compound; symmetry; system; theory; remark; result
GeS2; No. 43; vanadium atom occupying a Ge lattice site (site 1 of 2), substituted fraction x = 1/12; DFT-LDA; -; "net spin moment of the cell 1 μB; largest spin moment on one atom 0.820 μB"
keatite (SiO2); -; Fe atom occupying a Si lattice site (site 1 of 2), substituted fraction x = 1/12; PBEsol+U; -; "net spin moment of the cell 3.999 μB; largest spin moment on one atom 3.636 μB"
Lu2Si2O7; C2/m; V substituting for Si, 1 in 6; DFT (PBEsol); -; "net spin moment of the cell 1 μB; largest spin moment on one atom 0.743 μB"
fergusonite LuNbO4; No. 15; As atom occupying an O lattice site (4-fold site), substituted fraction x = 1/16; r²SCAN+D3(BJ)-ATM; -; "net spin moment of the cell 1 μB; largest spin moment on one atom 0.415 μB"
InGa5PSb5; No. 156; neutral Ga vacancy (site 5 of 5), supercell size: 36 atoms; optPBE-vdW; doubtful; "net spin moment of the cell 0.438 μB; largest spin moment on one atom 0.036 μB"
chalcopyrite CuInSe2; -; Fe atom occupying a Cu lattice site, 25% Fe-doped; r2SCAN meta-GGA; -; "net spin moment of the cell 3.042 μB; largest spin moment on one atom 2.900 μB"
fergusonite YTaO4; No. 15; Cu atom occupying a Ta lattice site, 12.5% Cu-doped; DFT (PBEsol); -; "net spin moment of the cell 2 μB; largest spin moment on one atom 0.555 μB"
Sc2GaAl2N5; No. 160; neutral Al vacancy (site 1 of 2), supercell size: 40 atoms; r²SCAN+D3(BJ); -; "net spin moment of the cell 2.955 μB; largest spin moment on one atom 0.471 μB"
VNCl4; No. 2; neutral Cl-on-N antisite defect, supercell size: 36 atoms; r²SCAN+rVV10; -; "net spin moment of the cell 2 μB; largest spin moment on one atom 1.745 μB"
AgCu2BiF8; No. 82; neutral F vacancy (site 1 of 2), supercell size: 24 atoms; r2SCAN meta-GGA; -; "net spin moment of the cell 3 μB; largest spin moment on one atom 0.666 μB"
Ba2TiSnO6; No. 225; F atom occupying an O lattice site, substituted fraction x = 1/24; PBEsol+U; -; "net spin moment of the cell 0.998 μB; largest spin moment on one atom 0.421 μB"
Ga2S2Se; No. 109; neutral Ga vacancy, supercell size: 40 atoms; DFT (PBEsol); -; "net spin moment of the cell 1 μB; largest spin moment on one atom 0.288 μB"
Ti3IrCo2; No. 123; neutral C interstitial defect, supercell size: 24 atoms; r2SCAN meta-GGA; doubtful; net spin moment of the cell 7.591 μB
Ba2SrNBi; No. 10; Si atom occupying a Bi lattice site, substituted fraction x = 1/6; HSE06 hybrid DFT; doubtful; "net spin moment of the cell 0.498 μB; largest spin moment on one atom 0.269 μB"
LaYO3; No. 191; N atom occupying an O lattice site, substituted fraction x = 1/18; r2SCAN meta-GGA; -; net spin moment of the cell 1 μB
Al7NAs6; No. 146; neutral As interstitial, supercell size: 42 atoms; WC; doubtful; "net spin moment of the cell 0.079 μB; largest spin moment on one atom 0.023 μB"
WMoSe2Te2; No. 164; vanadium atom occupying a W lattice site, substituted fraction x = 1/6; RS-DDH; doubtful; "net spin moment of the cell 0.500 μB; largest spin moment on one atom 0.566 μB"
Mg3CdSn2O6; Pm; Cu substituting for Sn (4-fold site), 1 in 4; TASK; -; "net spin moment of the cell 1.002 μB; largest spin moment on one atom 0.586 μB"
SnGe8Si3; No. 156; P atom occupying a Ge lattice site (site 1 of 8), substituted fraction x = 1/32; HSE06 hybrid DFT; doubtful; "net spin moment of the cell 0.000 μB; largest spin moment on one atom 0.000 μB"
ScI3; -; Ti atom occupying a Sc lattice site in a sheet, substituted fraction x = 1/8; AM05; -; "net spin moment of the cell 1 μB; largest spin moment on one atom 1.018 μB"
K2TaNbO6; Imm2; neutral O vacancy (site 2 of 3), 30-atom cell; HSE06 hybrid DFT; doubtful; "net spin moment of the cell 0.250 μB; largest spin moment on one atom 0.059 μB"
kononovite (NaMgSO4F); -; neutral Mg-on-S antisite defect, supercell size: 32 atoms; DFT-LDA; -; "net spin moment of the cell 2 μB; largest spin moment on one atom 0.665 μB"
K3Na3Pt3SbTe5; No. 1; far configuration; r2SCAN meta-GGA; -; "net spin moment of the cell 2 μB; largest spin moment on one atom 0.247 μB"
monoclinic wolframite ScNbO4; -; Mo atom occupying a Nb lattice site, substituted fraction x = 1/4; r²SCAN+rVV10; -; "net spin moment of the cell 1 μB; largest spin moment on one atom 0.533 μB"
Al4PAsSb2; No. 160; neutral Sb vacancy (site 1 of 2), supercell size: 32 atoms; DFT (PBEsol); doubtful: the moment doesn't fit the electron count, so bands are partly filled on this k-mesh; "net spin moment of the cell 0.557 μB; largest spin moment on one atom 0.033 μB"
wurtz-stannite Ag2CdGeS4; -; Be atom occupying a Ge lattice site, substituted fraction x = 1/4; r2SCAN meta-GGA; doubtful: the moment doesn't fit the electron count, so bands are partly filled on this k-mesh; "net spin moment of the cell 0.869 μB; largest spin moment on one atom 0.157 μB"
CaAl2O4; No. 11; Mn atom occupying a Ca lattice site, substituted fraction x = 1/4; r²SCAN+rVV10; -; "net spin moment of the cell 5 μB; largest spin moment on one atom 4.444 μB"
fergusonite GdNbO4; -; Mg atom occupying a Nb lattice site, substituted fraction x = 1/4; r2SCAN meta-GGA; -; "net spin moment of the cell 25 μB; largest spin moment on one atom 6.924 μB"
Ag3PSe4; No. 31; Fe atom occupying an Ag lattice site (site 2 of 2), substituted fraction x = 1/12; r2SCAN meta-GGA; -; "net spin moment of the cell 3 μB; largest spin moment on one atom 3.000 μB"
Fe2TlSnO6; R3; Ru substituting for Fe (site 2 of 2), 1 in 8; HSE06 hybrid DFT; doubtful; "net spin moment of the cell 4.004 μB; largest spin moment on one atom 4.140 μB"
inverse perovskite Ti3InN; -; Ca atom occupying an In lattice site, substituted fraction x = 1/8; MS0; doubtful: the moment doesn't fit the electron count, so bands are partly filled on this k-mesh; "net spin moment of the cell 2.879 μB; largest spin moment on one atom 0.231 μB"
CuCNS; No. 186; O atom occupying a N lattice site, substituted fraction x = 1/8; DFT (PBEsol); -; "net spin moment of the cell 0.999 μB; largest spin moment on one atom 0.267 μB"